Calculated properties

* BaFe2HfO6 (P4/mmm): r²SCAN+rVV10 electronic density of states near the Fermi level (within about 0.2 eV) 0.471 states/eV per atom, degree of spin polarisation around E<sub>F</sub> -54.37 %, maximum spin magnetic moment on a single atom 2.757 μB
* HfTaN2 (P-6m2): PBE electronic density of states near the Fermi level (within about 0.2 eV) 0.332 states/eV per atom
* CuO, 2D sheet: PBE electronic density of states near the Fermi level (within about 0.2 eV) 0.469 states/eV per atom
* tetragonal ordered InTe<sub>0.5</sub>Se<sub>0.5</sub> (P4/mmm), at 1.5 gigapascals: r²SCAN (remark: doubtful: the k-mesh, or the interpolation on it, may be too coarse) electronic density of states near the Fermi level (within about 0.2 eV) 0.456 states/eV per atom, mean Fermi velocity ⟨v<sub>F</sub>⟩ 7.066 10⁵ m/s